With r2SCAN meta-GGA, we obtain for ScTiZn2 (P4/mmm) a mean net atomic charge of Sc from Bader analysis of 1.42 e, a mean net atomic charge of Ti from Bader analysis of 1.05 e and a mean net atomic charge of Zn from Bader analysis of -1.23 e.

Calculations on HfSiSe (P4/nmm, no. 129) with r2SCAN meta-GGA yield a mean net atomic charge of Hf from Bader analysis of 1.76 e, a mean net atomic charge of Si from Bader analysis of -0.66 e and a mean net atomic charge of Se from Bader analysis of -1.10 e.

With r²SCAN+rVV10, we obtain for GdScBr6 (C2, no. 5) a mean net atomic charge of Gd from Bader analysis of 2.00 e, a mean net atomic charge of Sc from Bader analysis of 1.92 e and a mean net atomic charge of Br from Bader analysis of -0.65 e.

Calculations on ScPtZnAl (F-43m, no. 216) with r2SCAN meta-GGA yield a mean net atomic charge of Sc from Bader analysis of 1.55 e, a mean net atomic charge of Pt from Bader analysis of -2.55 e, a mean net atomic charge of Zn from Bader analysis of -0.41 e and a mean net atomic charge of Al from Bader analysis of 1.41 e.

Calculations on TiMnRhSi (F-43m, no. 216) with r2SCAN meta-GGA yield a mean net atomic charge of Ti from Bader analysis of 1.40 e, a mean net atomic charge of Mn from Bader analysis of -0.13 e, a mean net atomic charge of Rh from Bader analysis of -1.27 e and a mean net atomic charge of Si from Bader analysis of 0.00 e.

Calculations on SrPO3F (P21/c) with r2SCAN meta-GGA yield a mean net atomic charge of Sr from Bader analysis of 1.72 e, a mean net atomic charge of P from Bader analysis of 3.87 e, a mean net atomic charge of O from Bader analysis of -1.58 e and a mean net atomic charge of F from Bader analysis of -0.86 e.

With r²SCAN+rVV10, we obtain for CaPaCl6 (C2/m, no. 12) a mean net atomic charge of Ca from Bader analysis of 1.61 e, a mean net atomic charge of Pa from Bader analysis of 2.51 e and a mean net atomic charge of Cl from Bader analysis of -0.69 e.

Calculations on LaNiRhGaP (P4/nmm) with r2SCAN meta-GGA yield a mean net atomic charge of La from Bader analysis of 1.58 e, a mean net atomic charge of Ni from Bader analysis of 0.00 e, a mean net atomic charge of Rh from Bader analysis of -1.01 e, a mean net atomic charge of Ga from Bader analysis of 0.27 e and a mean net atomic charge of P from Bader analysis of -0.83 e.

With r2SCAN meta-GGA, we obtain for Ca3Rh2Zn9 (Immm, no. 71) a mean net atomic charge of Ca from Bader analysis of 1.37 e, a mean net atomic charge of Rh from Bader analysis of -0.92 e and a mean net atomic charge of Zn from Bader analysis of -0.25 e.

Calculations on Na2YPaS4 (P2/m, no. 10) with r2SCAN meta-GGA yield a mean net atomic charge of Na from Bader analysis of 0.87 e, a mean net atomic charge of Y from Bader analysis of 1.97 e, a mean net atomic charge of Pa from Bader analysis of 2.01 e and a mean net atomic charge of S from Bader analysis of -1.43 e.

Calculations on Tl2PaSn2S6 (C2/m, no. 12) with r²SCAN+rVV10 yield a mean net atomic charge of Tl from Bader analysis of 0.63 e, a mean net atomic charge of Pa from Bader analysis of 2.28 e, a mean net atomic charge of Sn from Bader analysis of 1.23 e and a mean net atomic charge of S from Bader analysis of -1.00 e.

With r²SCAN+rVV10, we obtain for C8H10Cu2I3NO2 (P-1, no. 2) a mean net atomic charge of N from Bader analysis of -1.34 e, a mean net atomic charge of H from Bader analysis of 0.11 e, a mean net atomic charge of Cu from Bader analysis of 0.33 e, a mean net atomic charge of C from Bader analysis of 0.42 e, a mean net atomic charge of O from Bader analysis of -1.19 e and a mean net atomic charge of I from Bader analysis of -0.45 e.

With r2SCAN meta-GGA, we obtain for Pd4Au (Immm, no. 71) a mean net atomic charge of Pd from Bader analysis of 0.03 e and a mean net atomic charge of Au from Bader analysis of -0.12 e.

With r2SCAN meta-GGA, we obtain for La2Ag3Zn (Pmm2, no. 25) a mean net atomic charge of La from Bader analysis of 1.44 e, a mean net atomic charge of Ag from Bader analysis of -0.80 e and a mean net atomic charge of Zn from Bader analysis of -0.48 e.

With r2SCAN meta-GGA, we obtain for Cs3ReH8 (I-42m, no. 121) a mean net atomic charge of Cs from Bader analysis of 0.80 e, a mean net atomic charge of Re from Bader analysis of 1.02 e and a mean net atomic charge of H from Bader analysis of -0.43 e.

With r2SCAN meta-GGA, we obtain for Sr2RhC2 (P-3m1, no. 164) a mean net atomic charge of Sr from Bader analysis of 1.35 e, a mean net atomic charge of Rh from Bader analysis of -0.94 e and a mean net atomic charge of C from Bader analysis of -0.88 e.